1. Ga-Zn-O in the amorphous phase (Ga:Zn at. ratio 1:2), Zn atom (neighbours O at 1.85, 1.85 and 1.91 Å; nearest metal Zn at 2.96 Å; 2.18 Å from the defect) at an O vacancy (charge +2; the missing O was bonded to 1 Ga and 2 Zn; nearest metals Zn at 1.8 Å, Ga at 1.9 Å, Zn at 2.2 Å, Ga at 3.1 Å and Zn at 3.4 Å): LAK on r²SCAN geometries (remark: such values missed their lab check; a learned potential made the glass; includes a lasting rearrangement of the glass) quadrupole coupling C_Q of ⁶⁷Zn 59.1 MHz, field-gradient asymmetry η 0.29
2. In-Zn-O in the amorphous phase (In:Zn at. ratio 1:3), Zn atom (bonded to 3 O; to 4 O without the defect; 1.85 Å from the defect) at an O vacancy (charge 0; the missing O was bonded to 1 In and 3 Zn; nearest metals In at 1.7 Å, Zn at 1.8 Å, Zn at 2.1 Å, Zn at 2.5 Å and In at 3.3 Å): r2SCAN (remark: such values missed their lab check; a learned potential made the glass; it may ionize in a larger cell) quadrupole coupling C_Q of ⁶⁷Zn 17.5 MHz, field-gradient asymmetry η 0.74
3. In-Zn-O in the amorphous phase (In:Zn at. ratio 1:2), Zn atom (bonded to 4 O at 1.83 to 2.07 Å), pristine structure from quench run 6: r²SCAN with semicore states (remark: such values missed their lab check; a learned potential made the glass) quadrupole coupling C_Q of ⁶⁷Zn -28.0 MHz
4. amorphous In-Ga-Zn oxide (In:Ga:Zn = 1:3:6), Zn atom (bonded to 4 O at 1.94 to 2.11 Å), defect-free, quenched sample 8: LAK on r²SCAN geometries (remark: such values missed their lab check; a learned potential made the glass) quadrupole coupling C_Q of ⁶⁷Zn -24.2 MHz
5. Ga-Zn-O in the amorphous phase (Ga:Zn at. ratio 1:5), Zn atom (neighbours O at 2.00, 2.01, 2.02 and 2.16 Å; H at 1.77 Å; nearest metal Zn at 2.92 Å; 1.77 Å from the defect) at interstitial H (charge -1; as H on metal; nearest metals Zn at 1.8 Å, Zn at 1.8 Å, Zn at 2.6 Å, Zn at 2.8 Å and Zn at 2.8 Å): LAK on r²SCAN geometries (remark: such values missed their lab check; a learned potential made the glass; usually not the lowest form at this charge) quadrupole coupling C_Q of ⁶⁷Zn -4.3 MHz, field-gradient asymmetry η 0.53
6. amorphous Ga-Zn oxide (Ga:Zn = 2:1), Zn atom (bonded to 5 O; to 6 O without the defect; 3.86 Å from the defect) at an O vacancy (charge +2; the missing O was bonded to 2 Ga and 2 Zn; nearest metals Ga at 2.1 Å, Ga at 2.3 Å, Zn at 2.4 Å, Zn at 2.7 Å and Ga at 3.6 Å): r2SCAN (remark: such values missed their lab check; a learned potential made the glass) quadrupole coupling C_Q of ⁶⁷Zn 20.6 MHz, field-gradient asymmetry η 0.45
7. Ga-Zn-O in the amorphous phase (Ga:Zn at. ratio 1:1), Zn atom (bonded to 4 O; 2.09 Å from the defect) at an O vacancy (charge 0; the missing O was bonded to 2 Ga and 1 Zn; nearest metals Ga at 1.2 Å, Ga at 1.6 Å, Zn at 2.1 Å, Zn at 2.8 Å and Ga at 3.2 Å): r2SCAN (remark: such values missed their lab check; a learned potential made the glass) quadrupole coupling C_Q of ⁶⁷Zn -19.7 MHz, field-gradient asymmetry η 0.74
8. amorphous In-Zn oxide (In:Zn = 1:5), Zn atom (neighbours O at 1.90, 1.94 and 2.01 Å; H at 1.80 Å; nearest metal Zn at 2.83 Å; 1.8 Å from the defect) at an O vacancy holding one H (charge +1; as H on metal; the missing O was bonded to 1 In and 3 Zn; nearest metals In at 2.0 Å, Zn at 2.1 Å, Zn at 2.3 Å, Zn at 3.1 Å and Zn at 3.2 Å): HSE06 on r²SCAN geometries (remark: such values missed their lab check; a learned potential made the glass) quadrupole coupling C_Q of ⁶⁷Zn -24.2 MHz, field-gradient asymmetry η 0.44
9. In-Zn-O in the amorphous phase (In:Zn at. ratio 1:1), Zn atom (bonded to 4 O at 1.88 to 2.07 Å), pristine structure from quench run 6: LAK on r²SCAN geometries (remark: such values missed their lab check; a learned potential made the glass) quadrupole coupling C_Q of ⁶⁷Zn -31.1 MHz
10. amorphous In-Ga-Zn oxide (In:Ga:Zn = 5:1:6), Zn atom (bonded to 5 O; to 4 O without the defect; 2.05 Å from the defect) at an O vacancy holding one H (charge +1; as H on metal; the missing O was bonded to 2 In and 2 Zn; nearest metals Zn at 2.0 Å, In at 2.1 Å, In at 2.1 Å, Ga at 3.7 Å and Ga at 3.7 Å): HSE06 on r²SCAN geometries (remark: such values missed their lab check; a learned potential made the glass; includes a lasting rearrangement of the glass) quadrupole coupling C_Q of ⁶⁷Zn -27.8 MHz
11. amorphous In-Ga-Zn oxide (In:Ga:Zn = 1:4:1), Zn atom (bonded to 5 O; 3.76 Å from the defect) at an O vacancy holding one H (charge +1; as H on metal; the missing O was bonded to 1 In and 2 Ga; nearest metals Ga at 1.8 Å, Ga at 1.9 Å, In at 2.4 Å, Ga at 3.2 Å and Ga at 3.5 Å): HSE06 on r²SCAN geometries (remark: such values missed their lab check; a learned potential made the glass) quadrupole coupling C_Q of ⁶⁷Zn 16.3 MHz